LiCoPO$_{4}$ (space group C2/c, No. 15) was studied in r2SCAN+U, where its Co 3d orbital occupancy per atom equals 7.2, its VBM-referenced center of mass of the occupied Co 3d partial DOS equals -2.47 eV, its P 3p orbital occupancy per atom equals 1.1, its VBM-referenced center of mass of the occupied P 3p partial DOS equals -5.99 eV, its O 2p orbital occupancy per atom equals 5.1 and its VBM-referenced center of mass of the occupied O 2p partial DOS equals -3.73 eV.
Within r2SCAN, YW$_{2}$Si$_{2}$C (space group P4/mmm, No. 123) is found to have a C 2p orbital occupancy per atom of 3.3 and a band center ε_2p − E$_{F}$ of occupied C states of -4.89 eV.
Sc$_{3}$SeI$_{4}$Br$_{3}$ (space group P3m1, No. 156) was studied in r2SCAN+rVV10, where its Sc 3d orbital occupancy per atom equals 1.6, its Se 4p orbital occupancy per atom equals 4.6, its VBM-referenced center of mass of the occupied Se 4p partial DOS equals -1.61 eV, its I 5p orbital occupancy per atom equals 5.3, its VBM-referenced center of mass of the occupied I 5p partial DOS equals -1.84 eV and its Br 4p orbital occupancy per atom equals 5.4.
SrCoCuGe$_{2}$ (space group I$\bar{4}$m2, No. 119) was studied in r2SCAN, where its Co 3d orbital occupancy per atom equals 7.8, its band center ε_3d − E$_{F}$ of occupied Co states equals -2.25 eV, its Cu 3d orbital occupancy per atom equals 9.7, its band center ε_3d − E$_{F}$ of occupied Cu states equals -3.53 eV, its Ge 4s orbital occupancy per atom equals 1.6 and its band center ε_4s − E$_{F}$ of occupied Ge states equals -8.81 eV.
Within r2SCAN+rVV10, C$_{10}$H$_{12}$AgF$_{3}$N$_{2}$O$_{2}$ (space group P$\bar{1}$, No. 2) is found to have an Ag 4d orbital occupancy per atom of 9.9, a VBM-referenced center of mass of the occupied Ag 4d partial DOS of -1.60 eV, a C 2p orbital occupancy per atom of 2.6, a VBM-referenced center of mass of the occupied C 2p partial DOS of -5.60 eV, an O 2p orbital occupancy per atom of 4.7 and a VBM-referenced center of mass of the occupied O 2p partial DOS of -3.46 eV.
C$_{6}$H$_{11}$NO$_{2}$ (space group P$\bar{1}$, No. 2) was studied in r2SCAN+rVV10, where its C 2p orbital occupancy per atom equals 2.7, its VBM-referenced center of mass of the occupied C 2p partial DOS equals -4.24 eV, its H 1s orbital occupancy per atom equals 0.6, its VBM-referenced center of mass of the occupied H 1s partial DOS equals -5.01 eV, its O 2p orbital occupancy per atom equals 4.7 and its VBM-referenced center of mass of the occupied O 2p partial DOS equals -2.35 eV.
Y$_{5}$Au$_{2}$Sn (space group I4/mcm, No. 140) was studied in r2SCAN, where its Sn 5p orbital occupancy per atom equals 3.3 and its band center ε_5p − E$_{F}$ of occupied Sn states equals -2.05 eV.
Within r2SCAN, Ba8In2Si (space group C2/m) is found to have a Ba 5p orbital occupancy per atom of 6.0, a band center ε_5p − E$_{F}$ of occupied Ba states of -14.52 eV, an In 5s orbital occupancy per atom of 1.7, a band center ε_5s − E$_{F}$ of occupied In states of -4.86 eV, an In 5p orbital occupancy per atom of 3.7 and a band center ε_5p − E$_{F}$ of occupied In states of -0.79 eV.
Within r2SCAN, Pd$_{5}$SbSe (space group P4/mmm, No. 123) is found to have a Pd 4d orbital occupancy per atom of 9.3, a band center ε_4d − E$_{F}$ of occupied Pd states of -2.97 eV, a Sb 5s orbital occupancy per atom of 1.6, a band center ε_5s − E$_{F}$ of occupied Sb states of -10.21 eV, a Sb 5p orbital occupancy per atom of 3.2 and a band center ε_5p − E$_{F}$ of occupied Sb states of -4.67 eV.
Mg$_{6}$AuIn$_{2}$ (space group P$\bar{6}$2m, No. 189) was studied in r2SCAN, where its Au 5d orbital occupancy per atom equals 9.8, its band center ε_5d − E$_{F}$ of occupied Au states equals -5.39 eV, its In 5s orbital occupancy per atom equals 1.6, its band center ε_5s − E$_{F}$ of occupied In states equals -5.62 eV, its In 5p orbital occupancy per atom equals 3.4 and its band center ε_5p − E$_{F}$ of occupied In states equals -2.53 eV.
ScZrTi$_{2}$As$_{2}$ (space group I4mm, No. 107) was studied in r2SCAN, where its Sc 3d orbital occupancy per atom equals 2.0, its band center ε_3d − E$_{F}$ of occupied Sc states equals -1.94 eV, its Zr 4d orbital occupancy per atom equals 3.3, its band center ε_4d − E$_{F}$ of occupied Zr states equals -2.14 eV, its Ti 3d orbital occupancy per atom equals 3.0 and its band center ε_3d − E$_{F}$ of occupied Ti states equals -1.63 eV.
Na$_{3}$Y$_{2}$AcTe$_{6}$ (space group C2/m, No. 12) was studied in r2SCAN+rVV10, where its Te 5p orbital occupancy per atom equals 4.8 and its VBM-referenced center of mass of the occupied Te 5p partial DOS equals -1.58 eV.
Mn$_{3}$Cr$_{3}$O$_{8}$ (space group C2/m, No. 12) was studied in r2SCAN+U, where its Mn 3d orbital occupancy per atom equals 5.1, its VBM-referenced center of mass of the occupied Mn 3d partial DOS equals -3.20 eV, its Cr 3d orbital occupancy per atom equals 4.1, its VBM-referenced center of mass of the occupied Cr 3d partial DOS equals -2.79 eV, its O 2p orbital occupancy per atom equals 5.1 and its VBM-referenced center of mass of the occupied O 2p partial DOS equals -4.34 eV.
Within r2SCAN+rVV10, HfI$_{4}$ (space group C2/c, No. 15) is found to have a Hf 5d orbital occupancy per atom of 2.7, an I 5p orbital occupancy per atom of 5.2 and a VBM-referenced center of mass of the occupied I 5p partial DOS of -1.69 eV.
Within r2SCAN+rVV10, Cs$_{2}$Li$_{2}$VTe$_{4}$ (space group C222, No. 21) is found to have a Cs 5p orbital occupancy per atom of 6.0, a band center ε_5p − E$_{F}$ of occupied Cs states of -9.01 eV, a V 3d orbital occupancy per atom of 3.8, a band center ε_3d − E$_{F}$ of occupied V states of -2.04 eV, a Te 5s orbital occupancy per atom of 1.8 and a band center ε_5s − E$_{F}$ of occupied Te states of -10.74 eV.
Within r2SCAN, Zr2TaRh (space group P4/mmm) is found to have a Zr 4d orbital occupancy per atom of 3.0, a band center ε_4d − E$_{F}$ of occupied Zr states of -2.04 eV, a Ta 5d orbital occupancy per atom of 3.9, a band center ε_5d − E$_{F}$ of occupied Ta states of -1.50 eV, a Rh 4d orbital occupancy per atom of 8.3 and a band center ε_4d − E$_{F}$ of occupied Rh states of -2.92 eV.
Within r2SCAN+rVV10, C18H14O (space group P-1) is found to have a C 2p orbital occupancy per atom of 2.8, a VBM-referenced center of mass of the occupied C 2p partial DOS of -5.20 eV, a H 1s orbital occupancy per atom of 0.7, a VBM-referenced center of mass of the occupied H 1s partial DOS of -6.06 eV, an O 2p orbital occupancy per atom of 4.5 and a VBM-referenced center of mass of the occupied O 2p partial DOS of -4.21 eV.
MgSc3Zr2N6 (space group C2/m) was studied in r2SCAN, where its Sc 3d orbital occupancy per atom equals 1.5, its band center ε_3d − E$_{F}$ of occupied Sc states equals -3.93 eV, its Zr 4d orbital occupancy per atom equals 2.2, its band center ε_4d − E$_{F}$ of occupied Zr states equals -4.52 eV, its N 2p orbital occupancy per atom equals 4.3 and its band center ε_2p − E$_{F}$ of occupied N states equals -4.07 eV.
Ag3(AsF6)F2 (space group C222) was studied in r2SCAN+rVV10, where its F 2p orbital occupancy per atom equals 5.6 and its VBM-referenced center of mass of the occupied F 2p partial DOS equals -4.72 eV.
Within r2SCAN, Ca$_{2}$Pd$_{7}$Al$_{12}$ (space group P$\bar{6}$, No. 174) is found to have a Pd 4d orbital occupancy per atom of 9.3, a band center ε_4d − E$_{F}$ of occupied Pd states of -4.06 eV, an Al 3p orbital occupancy per atom of 2.3 and a band center ε_3p − E$_{F}$ of occupied Al states of -3.52 eV.
Within r2SCAN, Na$_{2}$Sn(BO$_{3}$)$_{2}$ (space group R$\bar{3}$, No. 148) is found to have a Sn 5s orbital occupancy per atom of 0.6, a VBM-referenced center of mass of the occupied Sn 5s partial DOS of -7.18 eV, a Sn 5p orbital occupancy per atom of 1.0, a VBM-referenced center of mass of the occupied Sn 5p partial DOS of -4.68 eV, a B 2p orbital occupancy per atom of 1.0 and a VBM-referenced center of mass of the occupied B 2p partial DOS of -4.16 eV.
Within r2SCAN+rVV10, C$_{12}$H$_{16}$F$_{6}$N$_{2}$O$_{4}$V$_{2}$ (space group P$\bar{1}$, No. 2) is found to have a C 2p orbital occupancy per atom of 2.5, a VBM-referenced center of mass of the occupied C 2p partial DOS of -6.01 eV, an O 2p orbital occupancy per atom of 4.8, a VBM-referenced center of mass of the occupied O 2p partial DOS of -4.33 eV, a F 2p orbital occupancy per atom of 5.6 and a VBM-referenced center of mass of the occupied F 2p partial DOS of -5.00 eV.
Within r2SCAN, Ca$_{3}$WN$_{4}$ (space group Pnma, No. 62) is found to have a W 5d orbital occupancy per atom of 3.6, a VBM-referenced center of mass of the occupied W 5d partial DOS of -3.17 eV, a N 2p orbital occupancy per atom of 4.5 and a VBM-referenced center of mass of the occupied N 2p partial DOS of -1.78 eV.
LiAgRhCl$_{6}$ (space group P$\bar{3}$1c, No. 163) was studied in r2SCAN, where its Ag 4d orbital occupancy per atom equals 9.7, its band center ε_4d − E$_{F}$ of occupied Ag states equals -2.43 eV, its Rh 4d orbital occupancy per atom equals 7.5, its band center ε_4d − E$_{F}$ of occupied Rh states equals -2.66 eV, its Cl 3p orbital occupancy per atom equals 5.4 and its band center ε_3p − E$_{F}$ of occupied Cl states equals -2.52 eV.